Computed values

MACE-MPA-0 (machine-learned potential) run on CaB2SiS6 [P1] finished: volume per atom = 18.6 Å³/atom